LAK on r2SCAN geometries predicts that an In atom (bonded to 6 O; 2.81 Å from the defect) at interstitial H (charge +1; as a hydroxyl; nearest metals Ga at 2.4 Å, Zn at 2.5 Å, In at 2.6 Å, In at 2.8 Å and Zn at 3.4 Å) in a-In–Ga–Zn–O with cation ratio In:Ga:Zn = 1:4:1 (remark: such values missed their lab check, which had only other elements; a learned potential made the glass; the sign means little, as η is near 1) has a ¹¹⁵In NQCC (C_Q) of -159 MHz.
HSE06 on r2SCAN geometries predicts that an In atom (bonded to 5 O at 2.07 to 2.20 Å) (the higher in coupling of 2 such) in In₂O₃ (amorphous) (defect-free, quenched sample 6) (remark: such values missed their lab check, which had only other elements; a learned potential made the glass) has a ¹¹⁵In NQCC (C_Q) of -185 MHz.
LAK on r2SCAN geometries predicts that an In atom (with a share of the trapped electrons; neighbours O at 2.10, 2.12, 2.17 and 2.63 Å; nearest metal In at 2.95 Å; 3.96 Å from the defect) at interstitial H (charge -1; as a hydroxyl; nearest metals In at 2.5 Å, In at 2.7 Å, In at 2.8 Å, In at 3.2 Å and In at 3.3 Å) in amorphous In-Ga-Zn oxide (In:Ga:Zn = 4:1:1) (remark: such values missed their lab check, which had only other elements; a learned potential made the glass; metals trap two of the electrons, and in HSE06 such forms are almost never as stable as charge +1; includes a lasting rearrangement of the glass) has a ¹¹⁵In NQCC (C_Q) of 186 MHz and an asymmetry parameter of the nuclear quadrupole interaction of 0.20.
LAK on r2SCAN geometries predicts that an In atom (with a share of the trapped electrons; neighbours O at 2.08, 2.16, 2.24 and 2.33 Å; nearest metal In at 2.91 Å; 1.9 Å from the defect) at an O vacancy with one H 2.5 Å away (charge -1; as H on metal; the missing O was bonded to 2 In, 1 Ga and 1 Zn; the metals nearest to the vacant site are In at 1.8 Å, In at 1.9 Å, Ga at 2.3 Å, Zn at 2.5 Å and Zn at 3.7 Å) in amorphous In-Ga-Zn oxide (In:Ga:Zn = 1:3:2) (remark: such values missed their lab check, which had only other elements; a learned potential made the glass; metals trap two of the electrons, and in HSE06 such forms are almost never as stable as charge +1) has a ¹¹⁵In NQCC (C_Q) of -238 MHz and an asymmetry parameter of the nuclear quadrupole interaction of 0.65.
LAK on r2SCAN geometries predicts that an In atom (bonded to 6 O; 3.13 Å from the defect) at an O vacancy holding one H (charge -1; as H on metal; the missing O was bonded to 1 In and 3 Zn; nearest metals In at 1.5 Å, Zn at 1.8 Å, Zn at 1.9 Å, Zn at 2.2 Å and In at 3.3 Å) in amorphous In-Zn oxide (In:Zn = 1:3) (remark: such values missed their lab check, which had only other elements; a learned potential made the glass; it may ionize in a larger cell; metals trap two of the electrons, and in HSE06 such forms are almost never as stable as charge +1) has a ¹¹⁵In NQCC (C_Q) of 149 MHz.
LAK on r2SCAN geometries gives an In atom (bonded to 5 O; 2.98 Å from the defect) at interstitial H (charge +1; as a hydroxyl; nearest metals In at 2.6 Å, In at 2.7 Å, In at 2.8 Å, In at 2.9 Å and In at 3.0 Å) in indium zinc oxide (amorphous, 5 In per 1 Zn) (remark: such values missed their lab check, which had only other elements; a learned potential made the glass) a ¹¹⁵In NQCC (C_Q) of -248 MHz.
HSE06 on r2SCAN geometries gives an In atom (bonded to 6 O at 2.10 to 2.37 Å) in a-In–Ga–Zn–O with cation ratio In:Ga:Zn = 1:1:4 (defect-free, quenched sample 6) (remark: such values missed their lab check, which had only other elements; a learned potential made the glass) a ¹¹⁵In NQCC (C_Q) of 176 MHz.
LAK on r2SCAN geometries predicts that an In atom (bonded to 6 O; 3.41 Å from the defect) at interstitial H (charge -1; as a hydroxyl; nearest metals Zn at 2.4 Å, In at 2.6 Å, Ga at 2.6 Å, In at 2.7 Å and In at 2.9 Å) in a-In–Ga–Zn–O with cation ratio In:Ga:Zn = 3:1:1 (remark: such values missed their lab check, which had only other elements; a learned potential made the glass; metals trap two of the electrons, and in HSE06 such forms are almost never as stable as charge +1; includes a lasting rearrangement of the glass) has a ¹¹⁵In NQCC (C_Q) of 337 MHz.